DFT results

DFT-LDA run on Tl3In5S4 (P3m1, no. 156) finished: DOS near EF (about ±0.4 eV) = 0.232 states/eV per atom
HSE06 hybrid DFT run on Co4NiPtGa6 (I4/mmm) finished: cell volume per atom = 12.1 Å^3/atom
GGA-PBEsol run on Ag4Pd2GaAl (P-6m2, no. 187) finished: DOS near EF (about ±0.2 eV) = 0.393 states/eV per atom, shear modulus (VRH average) = 29.37 GPa, aggregate Young's modulus Y (VRH) = 81.52 GPa, stiffness matrix element C11 = 171.4 GPa, stiffness matrix element C12 = 120.2 GPa, stiffness matrix element C13 = 85.02 GPa
optPBE-vdW run on YGaAl2N4 (Pmm2, no. 25) finished: cell volume per atom = 12.7 Å^3/atom